Calculated properties

Task: estimate the rev-vdW-DF2//r2SCAN+rVV10 result for NO on a Ge(100)-(2×1) slab whose dimer atoms each carry one Cl (coverage 0.78 per nm², reacted: its N on 2 Ge, inserted into a surface bond, and in the surface 1 Ge-Ge bond opened) (remark: not checked against measurements; other products may be lower).
Answer: reactive adsorption energy from the gas (negative if exothermic) -0.48 eV

Q: What does HSE06-D3//r2SCAN+rVV10 give for atomic N adsorbed on chlorinated α-Al2O3(0001), with 5.1 terminal Cl and 5.1 bridging OH per nm² (coverage 0.73 per nm², reacted: NHCl (with HCl from the surface, on Al)) (remark: not checked against measurements; other products may be lower)?
A: The reactive adsorption energy from the gas (negative if exothermic) is -1.89 eV.

Task: estimate the rev-vdW-DF2//r2SCAN+rVV10 result for XeF2* on bixbyite Y2O3(111) fluorinated with 3.1 bridging F per nm² (coverage 0.52 per nm², reacted: split into Xe (on Y) and 2 × F (on Y), 2 Xe-F bonds opened) (remark: not checked against measurements; other products may be lower).
Answer: reactive adsorption energy from the gas (negative if exothermic) -3.04 eV

Task: estimate the ωB97M-V//r2SCAN+rVV10 result for ZnEt₂ on the pristine GaSb(110) surface (coverage 0.63 per nm², reacted: split into ZnC2H5 (on Sb) and C2H5 (on Ga), 1 Zn-C bond opened) (remark: the same calculation in r2SCAN+rVV10 missed its lab check; other products may be lower).
Answer: reactive adsorption energy from the gas (negative if exothermic) -1.52 eV

Task: estimate the vdW-DF2 result for GaMe3 adsorbed on bare Ru(10-10) (coverage 1.09 per nm², reacted: split into GaCH3 (on Ru) and 2 × CH3 (on Ru), 2 Ga-C bonds opened) (remark: the same calculation in r2SCAN+rVV10 missed its lab check; other products may be lower).
Answer: reactive adsorption energy from the gas (negative if exothermic) -2.50 eV

Task: estimate the RPBE-D3//r2SCAN+rVV10 result for CO on the InP(100) 2×2 reconstruction, P-dimer terminated, one H per dimer (coverage 0.72 per nm², reacted: its C on 2 P, inserted into a surface bond, and in the surface 1 P-P bond opened) (remark: not checked against measurements; other products may be lower).
Answer: reactive adsorption energy from the gas (negative if exothermic) -0.24 eV

Q: What does rev-vdW-DF2//r2SCAN+rVV10 give for WF6 adsorbed on amorphous Si3N4 with 4.3 F and 4.3 NH per nm² (coverage 0.86 per nm², reacted: split into WF5 (on N) and F (on Si), 1 W-F bond opened) (remark: not checked against measurements; one small patch, and a learned potential made the glass; the surface is metastable, as it has a lower form; other products may be lower)?
A: The reactive adsorption energy from the gas (negative if exothermic) is -0.83 eV.

Task: estimate the r2SCAN+rVV10 result for Sn(NMe2)4 adsorbed on hydroxylated monoclinic HfO2(001), with 7.6 bridging OH per nm² (coverage 0.95 per nm², reacted: SnC8H25N4 (with H from the surface, on Hf and O)) (remark: not checked against measurements; other products may be lower).
Answer: reactive adsorption energy from the gas (negative if exothermic) -2.54 eV

Q: What does HSE06-D3//r2SCAN+rVV10 give for F2 on an initially clean (10-10) surface of GaN (coverage 1.01 per nm², reacted: split into 2 × F (on Ga), 1 F-F bond opened) (remark: not checked against measurements)?
A: The reactive adsorption energy from the gas (negative if exothermic) is -5.64 eV.

Q: What does HSE06-D3//r2SCAN+rVV10 give for atomic N on free-standing single-layer MoSe2 (coverage 0.66 per nm², reacted: SeN (with Se from the surface, on Mo)) (remark: not checked against measurements; other products may be lower)?
A: The reactive adsorption energy from the gas (negative if exothermic) is -2.48 eV.

Q: What does rev-vdW-DF2//r2SCAN+rVV10 give for acetic acid adsorbed on hydroxylated monoclinic ZrO2(-111), with 2.3 terminal OH, 2.3 bridging OH and 2.3 H2O per nm² (coverage 0.75 per nm², reacted: split into C2H3O2 (on Zr) and H (on O), 1 O-H bond opened) (remark: not checked against measurements; other products may be lower)?
A: The reactive adsorption energy from the gas (negative if exothermic) is -1.53 eV.

Q: What does r2SCAN+rVV10 give for GaMe3 adsorbed on bare Au(111) (coverage 0.86 per nm², reacted: split into GaC2H6 (on Au) and CH3 (on Au), 1 Ga-C bond opened) (remark: this method missed its lab check; the real surface's reconstruction is left out; other products may be lower)?
A: The reactive adsorption energy from the gas (negative if exothermic) is -0.89 eV.

Q: What does r2SCAN+rVV10 give for NF3/Pd(111), clean surface (coverage 0.95 per nm², reacted: split into NF2 (on Pd) and F (on Pd), 1 F-N bond opened) (remark: this method missed its lab check; other products may be lower)?
A: The reactive adsorption energy from the gas (negative if exothermic) is -1.91 eV.

Task: estimate the r2SCAN+rVV10 result for SiMe3(NMe2) adsorbed on amorphous Ta2O5 with 4.7 OH per nm² (coverage 0.79 per nm², reacted: SiC5H16N (with H from the surface, unbound)) (remark: not checked against measurements; one small patch, and a learned potential made the glass; the surface is metastable, as it has a lower form; other products may be lower).
Answer: reactive adsorption energy from the gas (negative if exothermic) -1.45 eV

Q: What does vdW-DF2 give for SiH2I2/Ni(111), clean surface (coverage 1.20 per nm², reacted: split into SiH2 (on Ni) and 2 × I (on Ni), 2 I-Si bonds opened) (remark: the same calculation in r2SCAN+rVV10 missed its lab check; other products may be lower)?
A: The reactive adsorption energy from the gas (negative if exothermic) is -2.48 eV.

Q: What does rev-vdW-DF2 give for NF3 adsorbed on bare Al(111) (coverage 0.91 per nm², reacted: split into N (on Al) and 3 × F (on Al), 3 F-N bonds opened) (remark: the same calculation in r2SCAN+rVV10 missed its lab check; other products may be lower)?
A: The reactive adsorption energy from the gas (negative if exothermic) is -12.79 eV.

Task: estimate the r2SCAN+rVV10 result for AlMe2(OiPr) adsorbed on bare Cu2O(111) (coverage 0.81 per nm², reacted: split into AlC4H10O (on Cu and O) and CH3 (on O), 1 Al-C bond opened) (remark: not checked against measurements; counts from the monomer, though the vapour can be largely dimers; other products may be lower).
Answer: reactive adsorption energy from the gas (negative if exothermic) -3.72 eV

Task: estimate the rev-vdW-DF2//r2SCAN+rVV10 result for H2O2/Si(110):H, with each top-layer Si bonded to a single H (coverage 0.80 per nm², reacted: split into 2 × OH (on Si), 1 O-O bond opened) (remark: not checked against measurements; other products may be lower).
Answer: reactive adsorption energy from the gas (negative if exothermic) -4.18 eV

Q: What does r2SCAN+rVV10 give for MoO2Cl2 adsorbate on bixbyite In2O3(111) bearing 10.1 F per nm² from fluorination (coverage 0.56 per nm², reacted: MoO2FCl2 (with F from the surface, on F and In)) (remark: not checked against measurements; one of several forms of this termination; other products may be lower)?
A: The reactive adsorption energy from the gas (negative if exothermic) is -1.74 eV.

Q: What does rev-vdW-DF2//r2SCAN+rVV10 give for F2 adsorbed on bare wurtzite ZnO(10-10) (coverage 0.75 per nm², reacted: split into 2 × F (on Zn), 1 F-F bond opened) (remark: not checked against measurements; the gap nearly closes, so it's sensitive to the cell and method)?
A: The reactive adsorption energy from the gas (negative if exothermic) is -3.65 eV.

Q: What does r2SCAN+rVV10 give for Hf(NEtMe)4 adsorbed on bare TiN(111), ending in Ti (coverage 0.68 per nm², reacted: split into HfC12H29N4 (on Ti) and 3 × H (on Ti), 4 C-H bonds opened and 1 Hf-H bond formed) (remark: this method missed its lab check; the slab's magnetism is unchecked; the slab's magnetism is probably much exaggerated; other products may be lower)?
A: The reactive adsorption energy from the gas (negative if exothermic) is -8.70 eV.

Q: What does rev-vdW-DF2//r2SCAN+rVV10 give for HBr adsorbed on hydroxylated MgO(111), with 13.1 bridging OH per nm² (coverage 1.09 per nm², reacted: split into Br (unbound) and H (on O), 1 Br-H bond opened) (remark: not checked against measurements; other products may be lower)?
A: The reactive adsorption energy from the gas (negative if exothermic) is -1.19 eV.

Q: What does ωB97M-V//r2SCAN+rVV10 give for Ti(OiPr)4 adsorbed on hydroxylated rutile SnO2(110), with 4.7 terminal OH and 4.7 bridging OH per nm² (coverage 0.58 per nm², reacted: TiC12H29O4 (with H from the surface, on O)) (remark: not checked against measurements; depends on the slab's thickness; other products may be lower)?
A: The reactive adsorption energy from the gas (negative if exothermic) is -1.81 eV.

Q: What does ωB97M-V//r2SCAN+rVV10 give for MoCl5 on an initially clean (10-10) surface of AlN (coverage 1.08 per nm², reacted: split into MoCl4 (on Al and N) and Cl (on Al), 1 Mo-Cl bond opened) (remark: not checked against measurements; other products may be lower)?
A: The reactive adsorption energy from the gas (negative if exothermic) is -7.05 eV.

Task: estimate the rev-vdW-DF2//r2SCAN+rVV10 result for SiH3(NMe2) adsorbed on α-cristobalite SiO2(101) with 4.9 OCH3 per nm² (coverage 0.61 per nm², reacted: split into SiH3 (on O) and C3H9N (with CH3 from the surface, unbound), 1 Si-N bond opened) (remark: not checked against measurements; other products may be lower).
Answer: reactive adsorption energy from the gas (negative if exothermic) -1.53 eV

Task: estimate the ωB97M-V//r2SCAN+rVV10 result for CF2 adsorption on the bare tetragonal-phase SrTiO3(001) slab, SrO termination (coverage 0.83 per nm², reacted: split into CO (with O from the surface, on Sr), F (on Sr and Ti) and F (on Sr), 2 C-F bonds opened) (remark: not checked against measurements; the real surface's reconstruction is left out; other products may be lower).
Answer: reactive adsorption energy from the gas (negative if exothermic) -5.00 eV

Task: estimate the rev-vdW-DF2//r2SCAN+rVV10 result for Zr(NEtMe)4 adsorbed on hydroxylated β-Ga2O3(010), with 5.8 terminal OH and 5.8 bridging OH per nm² (coverage 0.49 per nm², reacted: ZrC12H34N4 (with H2 from the surface, on O)) (remark: not checked against measurements; other products may be lower).
Answer: reactive adsorption energy from the gas (negative if exothermic) -2.43 eV

Task: estimate the rev-vdW-DF2 result for SiH2(NHtBu)2 adsorbed on bare Ta(110) (coverage 0.81 per nm², reacted: split into SiC8H21N2 (on Ta) and H (on Ta), 1 Si-H bond opened) (remark: the same calculation in r2SCAN+rVV10 missed its lab check; other products may be lower).
Answer: reactive adsorption energy from the gas (negative if exothermic) -3.45 eV

Q: What does r2SCAN+rVV10 give for PCl3(ads) on bare cubic-phase TaN(100), distorted (coverage 0.65 per nm², reacted: split into P (on N and Ta) and 3 × Cl (on Ta), 3 P-Cl bonds opened) (remark: this method missed its lab check; the thin slab distorts; the surface is metastable, as it has a lower form)?
A: The reactive adsorption energy from the gas (negative if exothermic) is -7.29 eV.

Q: What does rev-vdW-DF2//r2SCAN+rVV10 give for BCl3 adsorbate on the (110) face of fluorinated rutile GeO2, 5.6 terminal F/nm² and 5.6 bridging F/nm² (coverage 0.93 per nm², reacted: split into BFCl2 (with F from the surface, unbound) and Cl (on Ge), 1 B-Cl bond opened) (remark: not checked against measurements; depends on the slab's thickness; other products may be lower)?
A: The reactive adsorption energy from the gas (negative if exothermic) is -0.73 eV.

Q: What does vdW-DF2 give for EtSH adsorbed on bare Nb(110) (coverage 0.81 per nm², reacted: split into C2H5S (on Nb) and H (on Nb), 1 S-H bond opened) (remark: the same calculation in r2SCAN+rVV10 missed its lab check; other products may be lower)?
A: The reactive adsorption energy from the gas (negative if exothermic) is -3.16 eV.

Task: estimate the RPBE-D3//r2SCAN+rVV10 result for SiH2(NHtBu)2 adsorbed on bare Si0.5Ge0.5(100), with buckled dimers (p(2×2)) (coverage 0.41 per nm², reacted: split into SiC4H12N (on Ge and Si) and C4H10N (on Si), 1 Si-N bond opened) (remark: the same calculation in r2SCAN+rVV10 missed its lab check; one random arrangement of the alloy; other products may be lower).
Answer: reactive adsorption energy from the gas (negative if exothermic) -1.99 eV